We ran DFT (r2SCAN) on AlGaP2 [Cm] (in the unit cell of GaAlAs2) and found that its wavenumber of the lowest-lying optical phonon at the Brillouin zone centre (negative if imaginary) is 94.40 1/cm, its mean clamped-ion dielectric constant is 8.707 and its zero-frequency electronic refractive index (directional average) is 2.951.
When AgPdN2 [P6_3/mmc] is calculated with DFT (PBEsol), the ΔE_f is 0.92 eV/atom.
When Pt2Si [Fm-3m] is calculated with DFT (LDA), the D(E) averaged from about 0.2 eV below to about 0.2 eV above E_F is 0.557 states/eV per atom and the Fermi-surface average of v_F is 5.057 10⁵ m/s.
We ran DFT (r2SCAN) on ZrTl2Cl4I2 [C2/m] and found that its average volume per atom is 33.5 Å^3/atom.
We ran DFT (r2SCAN) on MoV4 [R-3m] (at p = 12 GPa) and found that its average volume per atom is 13.0 Å^3/atom.
We ran PET-OMat-S (machine-learned potential) on AlGa3N2P2 [Cmm2] and found that its ΔE_f is -0.38 eV/atom.
When Se2S [C2] is calculated with HSE06+D3, the average volume per atom is 29.2 Å^3/atom.
We ran r2SCAN+rVV10 on SnHf2S3Te3 [P3m1] and found that its average volume per atom is 26.8 Å^3/atom.